First-principles data

* α-quartz SiO₂, Sb substitutional on Si (SbSi), charge 0, spin 1/2, about C1 symmetry, nucleus: O with 1 Si at 1.61 Å and 1 Sb at 1.91 Å, 1.91 Å from the atom with the most spin: DD-PBE0 on HSE06 geometries ¹⁷O A_iso -37.9 MHz, anisotropic ¹⁷O hyperfine coupling constant b (A∥ = a + 2b) -3.52 MHz, ¹⁷O nuclear quadrupole coupling e²Qq/h -6.89 MHz, atomic spin population (Voronoi partitioning) 0.019 electrons
* monoclinic HfO₂ in P2₁/c, Ti in an interstitial position (Tiᵢ), charge -1, spin 1/2, about C1 symmetry, nucleus: O with 1 Ti at 2.15 Å and 4 Hf at 2.15 to 2.27 Å, 2.15 Å from the atom with the most spin: PBEsol on HSE06 geometries ¹⁷O A_iso -11.2 MHz, anisotropic ¹⁷O hyperfine coupling constant b (A∥ = a + 2b) -0.56 MHz, ¹⁷O nuclear quadrupole coupling e²Qq/h 1.44 MHz, atomic spin population (Voronoi partitioning) 0.006 electrons
* alpha-Al₂O₃, H in an interstitial position next to the O self-interstitial (Hᵢ–Oᵢ), charge 0, spin 1/2, about C1 symmetry, nucleus: O with 1 H at 1.00 Å and 2 Al at 1.82 to 1.95 Å, part of the defect, 1.86 Å from the atom with the most spin: HSE06 (remark: this charge is never the stable one) ¹⁷O A_iso -91.5 MHz, anisotropic ¹⁷O hyperfine coupling constant b (A∥ = a + 2b) -65.8 MHz, ¹⁷O nuclear quadrupole coupling e²Qq/h -3.17 MHz, η 0.73, atomic spin population (Voronoi partitioning) 0.339 electrons, site-projected net spin of s character (PAW sphere) 0.013 electrons